Simulation summary

compound; space group; functional; theoretical smallest valence-to-conduction band gap at the same k-point [eV]; measured
tetragonal BaPbTi2O6; I4mm; GLLB-SC; 3.856; -
orthorhombic niobium pentoxide; Cmmm; LDA; 2.163; Nb2O5 (orthorhombic, Pbam): band gap = 3.5 eV